Sr2MnO3Cl in P4/nmm was studied in r2SCAN+U, where its quadrupole coupling size (Cl) equals 0.466 MHz and its highest NQR line (Cl) equals 0.233 MHz. Ni2Pd in Pnma was studied in r²SCAN, where its states at the Fermi level per eV per atom of its element (Ni 3d) equals 1.13 and its states at the Fermi level per eV per atom of its element (Pd 4d) equals 0.56. Within r²SCAN, BaCa2Au in Immm is found to have a states at Fermi level with spin-orbit coupling of 0.89 per eV per atom. Within r²SCAN, La4ZrSn3 in I4/mcm is found to have a field gradient Vzz (La) of 14.6 ×10²¹ V/m², a field gradient's asymmetry (La) of 0.73, a quadrupole coupling size (La) of 72.7 MHz, a highest NQR line (La) of 14.7 MHz, a field gradient Vzz (Zr) of -2.51 ×10²¹ V/m² and a field gradient's asymmetry (Zr) of 0.00. Y2CuP in Amm2 was studied in r²SCAN, where its mean Bader charge (Y) equals 1.56 e, its mean Bader charge (Cu) equals -1.29 e and its mean Bader charge (P) equals -1.82 e. RbPtP in P-6m2 was studied in r2SCAN+rVV10, where its theoretical band gap with spin-orbit coupling equals 0.00 eV. HfZn2Ge in P4/mmm was studied in r²SCAN, where its interband ε2 (3 eV) equals 20 and its interband ε2 (5 eV) equals 11. Within r2SCAN+U shifted to the HSE06 gap, VOF2 in P1 is found to have a refractive index at long wavelengths of 1.98, an electronic permittivity of 3.90, a refractive index at 589 nm of 2.14, a birefringence at long wavelengths of 0.430, a birefringence at 589 nm of 0.603 and an onset of direct absorption at 1 per μm of 2.67 eV. Na5(CN2)3 in Im-3m was studied in r²SCAN, where its bulk modulus equals 49 GPa. Within r2SCAN+rVV10, ZrF4·3H2O in P-1 is found to have an electrons per atom (filled shells, Zr 4d) of 1.5, a band centre from the valence band top (filled shells, Zr 4d) of -3.31 eV, an electrons per atom (filled shells, O 2p) of 5.0, a band centre from the valence band top (filled shells, O 2p) of -3.01 eV, an electrons per atom (filled shells, H 1s) of 0.3 and a band centre from the valence band top (filled shells, H 1s) of -6.08 eV. C5H4Br13Cu5N in P-1 was studied in r2SCAN+rVV10, where its electron density of states mass equals 9.0 m_e, its effective density of conduction states at 300 K equals 6.7e+20 per cm³, its distance to the next conduction band of its spin equals 0.09 eV, its distance to the conduction bottom of the other spin equals 0.12 eV, its hole mass equals 7.4 m_e and its hole mass within layers equals 17 m_e. Within r2SCAN+rVV10, AmSn3I8 in P3m1 is found to have an electron density of states mass of 0.44 m_e, an effective density of conduction states at 300 K of 7.4e+18 per cm³, a distance to the next conduction band of its spin of 0.04 eV, a distance to the conduction bottom of the other spin of 0.00 eV, a hole mass of 2.9 m_e and a hole density of states mass of 1.9 m_e.